Calculated properties

With r²SCAN, we obtain for ZrCuAgAl (F-43m) an average volume per atom of 16.5 Å^3/atom. With r²SCAN, we obtain for tetragonal TaV$_{2}$PtN (P4/mmm) a V–N nearest-neighbor distance of 1.98 Å, a Ta–N nearest-neighbor distance of 2.10 Å and a Ta–Pt nearest-neighbor distance of 2.81 Å. With r²SCAN, we obtain for GaNb2S4 (Imm2) an imaginary part of the interband dielectric function at 0.5 eV of 7.1, an imaginary part of the interband dielectric function at 0.75 eV of 3.2, an imaginary part of the interband dielectric function at 1 eV of 2.1, an imaginary part of the interband dielectric function at 1.25 eV of 2.9, an imaginary part of the interband dielectric function at 1.5 eV of 2.0 and an imaginary part of the interband dielectric function at 2 eV of 3.2. With r²SCAN, we obtain for monoclinic Ba$_{2}$Ti$_{3}$Ta$_{4}$O$_{18}$ (P2$_{1}$/c) a per-atom electron population of the occupied O(2p) states of 4.9 and a normalized first moment of the occupied O 2p projected density of states about the VBM of -2.07 eV. With r²SCAN, we obtain for rhombohedral CaY$_{3}$Ni$_{14}$ (R3m) an E$_{form}$ of -0.28 eV per atom. Calculations on monoclinic Ba$_{2}$Y$_{2}$Ge$_{4}$O$_{13}$ (C2/c) with r²SCAN yield an avg. Bader charge (Ba) of 1.66 e, an avg. Bader charge (Y) of 2.30 e, an avg. Bader charge (Ge) of 2.43 e and an avg. Bader charge (O) of -1.36 e. Calculations on Na3PrCl6 (R3, no. 146) with r2SCAN+rVV10 shifted to the HSE06 gap (remark: 4f levels left out) yield a direct absorption onset at α = 1 μm⁻¹ of 6.48 eV, a calculated offset of the absorption onset above the band gap of 0.07 eV, a direct absorption onset at α = 10 μm⁻¹ of 6.59 eV, a direct absorption coefficient at 589 nm of 0.00 per μm and an ideal solar conversion efficiency of a 0.5 micron thick PV cell without phonon-assisted absorption of 0.0 %. With r²SCAN, we obtain for Hg3CdF8 (Pm-3m) an average volume per atom of 13.9 Å^3/atom. With r²SCAN, we obtain for ScZnGe (Pnma) a real part of the dielectric constant at a wavelength of 633 nm of 3.5 and an imaginary permittivity ε″ at 633 nm of 20. Calculations on monoclinic SnS$_{2}$O$_{6}$F$_{2}$ (P2$_{1}$/c) with r2SCAN+rVV10 yield an elastic stiffness C44 of 13.2 GPa, an elastic stiffness C55 of 11.9 GPa, an elastic stiffness C66 of 12.8 GPa, an elastic stiffness C15 of -2.1 GPa, an elastic stiffness C25 of 3.1 GPa and an elastic stiffness C35 of -12.5 GPa. With r²SCAN, we obtain for tetragonal Fe$_{3}$Ni$_{12}$Zn (P4/mmm) an E$_{form}$ of -0.13 eV per atom. Calculations on orthorhombic Mg$_{2}$SiO$_{4}$ (Cmc2$_{1}$) with r²SCAN yield an EFG V$_{zz}$ (Si) of -4.85 ×10²¹ V/m² and a quadrupole asymmetry parameter for silicon of 0.23.